Calculated properties

With r2SCAN+rVV10, we obtain for MgAlPO in Cmc2_1 a cell volume per atom of 16.9 Å^3/atom.
With r2SCAN, we obtain for Ti3ZnN in Cmcm a theoretical bandgap of 0.00 eV.